Simulation summary

* Ti5Nb2O14 (P42/mnm): r2SCAN calculated band gap 0.00 eV